Computed values

MACE-MPA-0 (machine-learned potential) gives GaAl₃N₄ in No. 26 (Pmc21 configuration, 33% heteroatomic pairs) an energy relative to the Pmc21 order with 42% unlike pairs of -1.479 meV/atom.